Simulation summary

crystal	symmetry	case	theory	remark	result
clean (111) surface of rhodium	-	band of the Rh-N stretch of NH2 bonded to N and Rh (mixed with the skeletal bend at NH bonded to N and two Rh; one mode per cell) at the reacting site after the step N2H4 → NHNH2* + H* (N2H4 dissociates at a bond to H), cell covering 1.0 square nanometres	rev-vdW-DF2	the product may have lower forms	mean bond length ⟨r⟩ of the stretching bonds 2.125 Å
reaction H2* → 2 H* on Si-terminated Mo3Si(110) precovered with 8.9 Cl per nm²	-	1.35 nm² of surface per periodic cell	RPBE//rev-vdW-DF2	not checked against measurements	reaction energy with each species adsorbed separately -0.23 eV
additional H atom in a-Ru70Ta30	-	single cell, highest saddle of the easiest percolating path, neighbours Ru 1.74, Ta 2.07, Ta 2.15, Ta 2.49 Å, no ZPE	RPBE on rescaled r²SCAN geometries	the same calculation in r2SCAN missed its lab check on diffusion barriers; for H in metallic glasses such barriers are mostly above the measured ones; a learned potential made the glass	E_a for permeation from H2(g) per atom 0.44 eV; E_a for diffusion 0.49 eV
hydroxylated α-Al2O3(0001) surface with 15.3 bridging OH groups per nm²	-	surface O atom (bonded to H and 2 Al, and to Ti of the adsorbate; donating an H bond to O; 0.2 Å above the adsorbate-free surface's top heavy atom) beside intact adsorbed Ti(OEt)4, surface coverage 0.73 nm⁻²	HSE06 ΔSCF on r²SCAN+rVV10 geometries	its lab check passed, but had no case like this	O 1s BE (vs. E_vac of the adsorbate-free surface, one-point calibration to experiment) 535.84 eV; O 1s chemical shift referenced to the substrate's own O 1s line 1.69 eV
hydroxylated rutile SnO2(110) with terminal OH groups at 4.7 per nm² and bridging OH groups at 4.7 per nm²	-	C atom (in CH4GaO; bonded to 3 H and Ga) of the adsorbed product of the step O-GaMe2* + H2O → O-GaMe(OH)* + CH4 (earlier: GaMe3 binds at O-H and loses Me as CH4), surface coverage 0.78 nm⁻²	PBEsol ΔSCF on r²SCAN+rVV10 geometries	not checked against measurements; the product may have lower forms	C 1s binding energy shift with respect to C bound to 3 H and one Ga in gaseous trimethylgallium -0.32 eV
PdAl	P213	interstitial Al	PBEsol + transition-state theory with r²SCAN vibrations	the same calculation in r2SCAN missed its lab check on diffusion in compounds; its lowest form is Al on Pd's site plus Pd interstitial; the barrier is too low for transition-state theory	log10 D_d (D_d in cm²/s, diffusivity of the defect itself, T = 300 °C) -3.9
the reaction HI* → H* + I* on Co/Si-terminated CoSi2(110)	-	-	harmonic transition-state theory on optB88-vdW//rev-vdW-DF2	the same calculation in rev-vdW-DF2 missed its lab check on barriers	log10 k_fwd (s⁻¹) at 200 °C 11.7; log10 k_fwd (s⁻¹) at 300 °C 11.9; log10 k_fwd (s⁻¹) at 400 °C 12.0; log₁₀(k_−1/s⁻¹), reverse step, per site with θ = 1 for each reacting adsorbate, T = 300 °C 2.6; log10 of the fraction of gas-phase collisions with the surface that lead to reaction at 300 °C 0.0
oxidative attack of H2O2 on the Ge–Si bond of the GeH2F–SiH3 cluster model of SiGe in water	-	explicit solvation by 3 extra waters, 1 molar etchant, oxidation in more than one elementary step	PBE0-D3(BJ)/SMD//B3LYP-D4	this method missed its lab check	reactant-complex free energy at 25 °C, referenced to the free reactants 23.4 kJ/mol; Gibbs free energy of the intermediate (bond intact) relative to the separated reactants at 25 °C 69.1 kJ/mol; Gibbs energy of the second transition state relative to the separated reactants (Ge-O forms, Ge-Si breaks and O-O breaks, 25 °C) 100.6 kJ/mol; relative free energy of the product complex (PC) at 25 °C, with the sum of the isolated reactants set to zero -406.7 kJ/mol
α-cristobalite SiO2(101) with 4.9 single silanols per nm², then modified (added HF: 3.7 per nm²)	-	recoil ejection of HF from the surface, kick along the outward normal to the group HF as a whole, which has no covalent bonds to the surface and whose F lies 0.45 Å below the highest atom, 1.63 nm² cell at 0 K, one trajectory after a recoil of 1.359 eV	r²SCAN molecular dynamics	may be off, as the trajectory didn't conserve energy well	potential energy gain after 14.8 fs 0.02 eV; potential energy gain after 28.3 fs 0.08 eV; potential energy gain after 43.3 fs 0.20 eV; potential energy gain after 59.8 fs 0.34 eV; potential energy gain after 79.3 fs 0.46 eV; potential energy gain after 101.8 fs 0.58 eV
wurtzite AlN	P63mc	Zn on Al's site next to Zn on Al's site, charge 0, spin 1, about Cs symmetry	r²SCAN on HSE06 geometries	sensitive to the k-mesh	integrated spin density summed over all Al sites 0.01 electrons; integrated spin density summed over all N sites 1.87 electrons; integrated spin density summed over all Zn sites 0.12 electrons
gaseous BMe2(OEt)	-	name: ethoxydimethylborane	binary-encounter-Bethe (BEB) theory on G0W0 levels//ωB97X-D3(BJ)	not checked against measurements	total electron ionization cross section at 12 eV 0.176 Å²; total electron ionization cross section at 15 eV 1.43 Å²; total electron ionization cross section at 20 eV 4.99 Å²; total electron ionization cross section at 30 eV 10.3 Å²; total electron ionization cross section at 50 eV 14.7 Å²; total electron ionization cross section at 70 eV 15.8 Å²
trigonal tungsten semicarbide	No. 162	rhenium diffusion by exchange with a vacancy, substituting for W, as a complex with a vacant W site	r2SCAN	not checked against measurements	solute–vacancy binding enthalpy at 0 K (positive when the pair is bound) 0.27 eV
the gas-phase ligand exchange TiH3I + AlH3 → TiH4 + AlH2I	-	-	ωB97X-D3(BJ)	-	d(Ti–H) of the new bond in the first product 1.69 Å; Mayer bond order of the new Ti-H bond in the first product 0.97; Hirshfeld atomic charge of titanium in product 1 0.57 e; r(Al–I) for the bond formed in the second product 2.45 Å; MBO(Al–I) for the new bond in the second product 1.20; q(Al) (Hirshfeld, second product) 0.46 e
amorphous InGaZnO4 (cooled at 3 K/ps)	-	Ga atom (bonded to 4 O; 3.30 Å from the defect) at an O vacancy holding one H (charge +1; as H on metal; the missing O was bonded to 1 In, 1 Ga and 1 Zn; nearest metals Zn at 1.8 Å, In at 2.0 Å, Ga at 2.5 Å, Ga at 3.3 Å and In at 3.7 Å)	LAK on r²SCAN geometries	such values missed their lab check; a learned potential made the glass	⁷¹Ga C_Q 25.3 MHz
HfSiO4	I41/amd	Al on Si's site next to F on O's site, charge -1, spin 1/2, about Cs symmetry	PBEsol on HSE06 geometries	this charge is never the stable one	integrated spin density summed over all Al sites 0.00 electrons; integrated spin density summed over all F sites 0.03 electrons; integrated spin density summed over all Hf sites 0.70 electrons; integrated spin density summed over all O sites 0.23 electrons; integrated spin density summed over all Si sites 0.04 electrons
diamond (carbon)	-	S(C)–C(i) complex, charge +1, spin 1/2, about C1 symmetry, nucleus: C with 4 C at 1.50 to 1.56 Å, 2.19 Å from the atom with the most spin	HSE06	-	isotropic ¹³C hyperfine coupling constant 45.8 MHz; dipolar part of the ¹³C hyperfine interaction, (A∥ − A_iso)/2 3.88 MHz; integrated spin magnetization in the atom's Voronoi volume 0.034 electrons; local s-channel spin population (PAW-sphere projection) 0.006 electrons; integrated p spin density inside the atomic PAW sphere 0.016 electrons
reaction CH4* → CH3* + H* on Si-terminated C54-TiSi2(111) precovered with 10.3 CH3 per nm²	-	1.36 nm² of surface per periodic cell	harmonic transition-state theory on RPBE//rev-vdW-DF2	the surface itself rearranges; the layer rearranges into a lower form than its reference; the layer has a lower arrangement that the search missed; the barrier may be too high, as the path starts above the reactants' lowest state; counts from the reactant's rearranged layer; the top may be too high, as its layer is in a higher form than the reactant's; may include a further rebuilding of the surface	log10 k_fwd (s⁻¹) at 200 °C -31.0; log10 k_fwd (s⁻¹) at 300 °C -24.0; log10 k_fwd (s⁻¹) at 400 °C -19.1
monoclinic hafnium dioxide	-	Lu(Hf)–v(O) complex, O site in a shell of 3 Hf, mean radius 2.08 Å, charge states -1 and -2 with net moments of 0 μB and 1 μB respectively	r²SCAN + one-dimensional multiphonon theory with HSE06 coupling	the pair isn't bound at some charges; one charge would lose its carrier to a band; such values missed their lab check badly, and real capture can be far faster	electron capture cross section by direct multiphonon emission at room temperature for the defect in charge state -1 4.7e-21 cm²
a bilayer of BiTeBr (Br-Bi-Te from the bottom) on BiTeBr (Te-Bi-Br from the bottom) sliding from AbC AcB to AbC BaC stacking	-	sites lettered from the bottom, anions in capitals	LDA	not checked against measurements	monolayer 2D elastic constant C11 30.6 N/m; monolayer 2D elastic constant C12 8.3 N/m
TS of the protolysis SiF4(g) + PH3(g) → PH2SiF3(g) + HF(g)	-	along the singlet reaction coordinate	ωB97X-D3(BJ)	-	r(H–F) for the bond being formed 1.26 Å; Mayer bond order of the incipient H···F bond 0.33
2×2 In adatom structure of clean InN(0001)	-	reaction CH4(g) → CH3* + H* (dissociative adsorption; CH3 goes to the In rest atom and H to the In adatom) at an adatom and the nearest rest atom (bare In and bare In), cell cross-section 1.30 nm² parallel to the surface	rev-vdW-DF2//r²SCAN+rVV10	not checked against measurements; its electronic state is in doubt; the path was followed in a higher electronic state	product energy referenced to the separated reactants -0.15 eV
silicon-I	-	Au(Si)–Ga(Si) complex, charge -1, spin 1/2, about Cs symmetry, nucleus: Au with 3 Si at 2.36 to 2.39 Å and 1 Ga at 2.65 Å, part of the defect, 2.39 Å from the atom with the most spin	r²SCAN on HSE06 geometries	transition-metal guests' couplings missed their lab check; the orbital term is left out, and may be large	¹⁹⁷Au isotropic hyperfine coupling constant -39.8 MHz; ¹⁹⁷Au hyperfine anisotropy parameter (A_∥ − a_iso)/2 18.5 MHz
free-standing (111) slab of polar orthorhombic (Pca21) ZrO2 with 6 cation layers	-	polar axis c, with 1 × (OH⁻ added on the positive face and H⁺ added on the negative face), doped with 1 Ti for Zr per 46 Å² cell, dopants in the outermost cation layer at the polarization's positive face	r²SCAN+rVV10	not checked against measurements	layer-resolved mean bond-vector change on doping, cation layer 1 from the positive polar surface 0.16 Å; layer-resolved mean bond-vector change on doping, cation layer 2 from the positive polar surface 0.04 Å; layer-resolved mean bond-vector change on doping, cation layer 3 from the positive polar surface 0.01 Å; layer-resolved mean bond-vector change on doping, cation layer 4 from the positive polar surface 0.00 Å; layer-resolved mean bond-vector change on doping, cation layer 5 from the positive polar surface 0.00 Å; layer-resolved mean bond-vector change on doping, cation layer 6 from the positive polar surface 0.00 Å
Si0.5Ge0.5(100)-(2×1), with one H on each dimer atom	-	recoil ejection of H from the surface, kick 25° from the outward normal at a random open azimuth to the H atom, which has 1 H-Ge bond to the surface and is outermost, 1.22 nm² cell at 0 K	r2SCAN	Bader's method divides the host's own bonds unreliably	average QTAIM charge of the Ge atoms directly bonded to it before the impulse 0.20 e